Calculated properties

Crystal, Symmetry, System, Method, ρv² of the slowest elastic wave at 12.5% elongation [GPa]
cubic Mo, No. 229, "under uniaxial tension along [210], all other stress components relaxed", r²SCAN, 17.2